dried a-SiO2 with strained, exposed Si atoms and 1.4 free OH groups per nm², O atom (bonded to H and C; donating an H bond to O) of intact adsorbed CF3COOH, surface concentration Γ = 0.69 nm⁻² / r2SCAN ΔSCF on r2SCAN+rVV10 geometries (remark: its lab check passed, but had no case like this; one small patch, and a learned potential made the glass; the surface is metastable, as it has a lower form; at best metastable, as a reacted form is lower) / initial-state term of ΔE_B(O 1s) relative to the substrate line: 2.84 eV